Formula  Space group  System  Theory  Remark  Result
layered hexagonal phase of GaN containing calcium at 16.7% and hafnium at 16.7% of the cation sites, constrained to stay flat  -  wz (0001) in-plane lattice, ε∥ = -2%, 1 SQS, Ga₃₂Ca₈Hf₈N₄₈  DFT-LDA  not checked against measurements  cell parameter a 3.251 Å; c-axis lattice constant 5.321 Å
CH₃CCHCCH₃* → CH₃CCHCCH₂* + H*, Al/Cu-terminated θ-CuAl₂(101)  -  -  rev-vdW-DF2  -  transition-state C–H bond length for the bond being broken 1.69 Å; modulus of the imaginary harmonic frequency of the transition structure on a rigid slab 983 cm^-1; q_ads(TS), net Bader charge -2.00 e; ΔE_ZPE‡ for the forward reaction -0.14 eV
V_O in a-Ga-Sn-Zn-O (Ga:Sn:Zn = 1:2:4)  -  averaged over sites  DD-PBE0  a learned potential made the glass; leaves out levels buried in the valence band, so may be too shallow; some of its traps are shallow in r2SCAN, and may ionise in a larger cell  filled KS defect level vs. CBM, q = 0 -2.16 eV
amorphous InGaZnO₄ with a low mass density of 4.75 g cm⁻³  -  O atom (bonded to 1 Ga and 2 Zn; 3.78 Å from the defect) at interstitial H (charge -1; as a hydroxyl; nearest metals Zn at 2.6 Å, Zn at 2.7 Å, In at 3.0 Å, Ga at 3.5 Å and In at 3.8 Å)  HSE06 on r2SCAN geometries  such values missed their lab check; a learned potential made the glass; the structure isn't a minimum in HSE06; metals trap two of the electrons, and in HSE06 such forms are almost never as stable as charge +1; includes a lasting rearrangement of the glass  ¹⁷O quadrupole coupling constant (C_Q) 5.05 MHz
amorphous 3:2:1 indium-gallium-zinc oxide  -  Ga atom (with a share of the trapped electrons; neighbours O at 1.89, 1.90 and 1.90 Å; nearest metal Zn at 2.65 Å; 2.68 Å from the defect) at interstitial H (charge -1; as a hydroxyl; nearest metals In at 2.6 Å, In at 2.6 Å, Ga at 2.7 Å, In at 2.7 Å and Ga at 3.0 Å)  r2SCAN ΔSCF  not checked against measurements; a learned potential made the glass; it may ionize in a larger cell; metals trap two of the electrons, and in HSE06 such forms are almost never as stable as charge +1; without the cell's charged background, about 0.2 eV higher per unit of positive charge  Ga 2p BE shift vs. mean Ga BE of the defect-free film -1.29 eV
calcium- and hafnium-codoped wurtzite AlN, with 16.7% and 16.7% of cation sites occupied, respectively  -  (0001) layer under equibiaxial strain of +1%, one Al₃₂Ca₈Hf₈N₄₈ special quasi-random cell, domain-wall-free polarity inversion through the h-BN-like layered structure  r2SCAN+rVV10  -  V/N_cation at the transition state 22.09 Å3; c/a at the transition state 1.381; calculated band gap (at the transition state) 1.19 eV
amorphous 2:1:2 indium-gallium-zinc oxide  -  Ga atom (bonded to 5 O; to 4 O without the defect; 3.20 Å from the defect) at an O vacancy (charge 0; the missing O was bonded to 2 In and 1 Ga; nearest metals In at 1.5 Å, In at 2.0 Å, Ga at 2.1 Å, Ga at 3.2 Å and Zn at 3.4 Å)  LAK on r2SCAN geometries  such values missed their lab check; a learned potential made the glass  ⁷¹Ga QCC (C_Q) 17.2 MHz
an extra Ga atom in amorphous La2Si2O7  -  mean over cells' lowest sites  DD-PBE0 on r2SCAN geometries  not checked against measurements; a learned potential made the glass  charge-state transition level (3+/+) referenced to the VBM 4.44 eV; charge-state transition level (+/0) referenced to the VBM 5.44 eV
the reaction CHN(CH)CH2CHN* → CHN(CH)CHCHN* + H* on Co/Si-terminated CoSi2(110)  -  -  optB88-vdW//rev-vdW-DF2  not checked against measurements  surface reaction energy ΔE, each adsorbate in its own cell 0.06 eV
BN  F-43m  C on B's site next to interstitial H, charge 0, C3v symmetry  PBEsol at r2SCAN's lattice  -  d(C–H) at the defect 1.104 Å
the aqueous cleavage of the Si-O bond of SiF3-OSi(OH)3 (a cluster model of SiO2) by HO2⁻ (keeping its O-O bond)  -  3 further explicit waters, etchant at 1 mol/L, an alternative to the lowest path found, associative path  r2SCAN-D4/SMD//B3LYP-D4  this method missed its lab check; the vibrations don't confirm a saddle  ΔG‡ at 25 °C (maximum rise in G from the reactants or any prior minimum) 41.6 kJ mol⁻¹
β-Ga₂O₃  -  complex formed by Mg on the Ga site and Zn on the Ga site (Mg_Ga–Zn_Ga), charge -1, spin 1/2, on the Ga site with 4 O at a mean 1.84 Å and the Ga site with 6 O at a mean 2.00 Å, about C1 symmetry, nucleus: Ga with 6 O at 1.94 to 2.10 Å, 3.4 Å from the atom with the most spin  DD-PBE0 on HSE06 geometries  -  ⁶⁹Ga quadrupole coupling constant -13.5 MHz; integrated spin magnetization in the atom's Voronoi volume -0.001 electrons
CH₃OH* → CH₃O* + H* on Mo(110) precovered with 7.1 CO/nm²  -  surface cell area 1.12 nm²  harmonic transition-state theory on rev-vdW-DF2  this method missed its lab check on clean surfaces' barriers; the barrier may be too high, as the path starts above the reactants' lowest state; any barrier to entering the layer is left out  log10 of the probability of reaction per impinging gas molecule at 300 °C, provided the layer does not block it 0.0
alpha-GaN  -  complex formed by P on the N site and a Ga interstitial (P_N–Gaᵢ), charge +3, Cs symmetry, local vibrational mode: the 2nd highest of 3, in a phonon gap  r²SCAN  its lab check passed, but had no case like this  harmonic wavenumber 441 cm^-1
product complex of the gas-phase protolysis Ti(N(CH3)2)2Cl2 + HCOOH → Ti(N(CH3)2)(HCOO)Cl2 + HN(CH3)2  -  spin singlet  ωB97X-D3(BJ)  -  hydrogen–nitrogen distance for the bond that the reaction forms 1.02 Å; hydrogen-nitrogen bond order from Mayer analysis for the bond that the reaction forms 0.94
o-HfO₂  Pca2₁, no. 29  complex formed by C on the O site and Sc on the Hf site (C_O–Sc_Hf), charge 0, spin 1/2, on the O site with 3 Hf at a mean 2.10 Å, about C1 symmetry, nucleus: Hf with 6 O at 2.09 to 2.36 Å and 1 C at 2.21 Å, 2.21 Å from the atom with the most spin  HSE  this charge is never the stable one; the electron may be partly the host's own; the isotropic part lacks core polarization  principal component of A(¹⁷⁷Hf) with the smallest absolute value 26.9 MHz; ¹⁷⁷Hf principal hyperfine coupling constant (middle by magnitude) 27.7 MHz; principal component of A(¹⁷⁷Hf) with the largest absolute value 49.0 MHz